Computed values

| formula | symmetry | system | theory | result |
|---|---|---|---|---|
| zircon-type HfSiO<sub>4</sub> | - | cobalt diffusing interstitially, neutral charge state, unpaired electrons: 1 | DFT-HSE06 | migration energy barrier along the [0 0 1] direction 0.54 eV |
| tetragonal BaAgInGe<sub>2</sub> | I-4m2, tetragonal | (001) facet, terminated by half a layer of Ba, with Ge beneath | DFT-r2SCAN | azimuthally averaged tensile surface stress 2.1 N/m |